LAK gives HfZrTi₂Ta₄Ge₄ [Amm2] (remark: doubtful: it includes the strain energy of another functional's geometry) a ΔE_mix vs. I4mm HfTiTa₂Ge₂ and I4mm ZrTiTa₂Ge₂ of 0.297 meV per atom.